First-principles data

r2SCAN+rVV10 with HSE06 band edges predicts that the cubic ScNiSb(110)/rhombohedral Ca2PI(10-14) interface has a valence-band edge of the film above that of the substrate of 1.51 eV and a conduction-band edge of the film above that of the substrate of -0.459 eV.
HSE06 + SOC gives GaAs0.875Sb0.125/InAs on InP(001) a conduction-band edge of the second layer above that of the first layer of -0.352 eV, a valence-band edge of the first layer above that of the second layer of 0.102 eV, a computed energy gap of the first layer of 0.569 eV and a computed energy gap of the second layer of 0.319 eV.